First-principles data

We ran RPBE on PdPtGeSi (Pm) and found that its DOS within ~0.2 eV of E_F is 0.277 states/eV per atom.
When Pd2HfTe4Se2 (P3m1) is calculated with DFT (LDA), the DOS within ~0.2 eV of E_F is 0.483 states/eV per atom.
We ran DFT (r2SCAN) on As (arsenic) (Pm-3m) and found that its DOS within ~0.2 eV of E_F is 0.399 states/eV per atom.
When HfZrC2 (R-3m) (at 2.5 GPa) is calculated with DFT-PBE, the DOS within ~0.2 eV of E_F is 0.147 states/eV per atom.